GdIn3 (space group Pm-3m), (110) surface, ending in half a plane of In over GdIn | r2SCAN meta-GGA | tensile surface stress averaged over directions: 0.9 N/m
YCo3B2 (space group P6/mmm), (0001) surface, ending in half a plane of Co over YB2 | r2SCAN meta-GGA | tensile surface stress averaged over directions: 0.2 N/m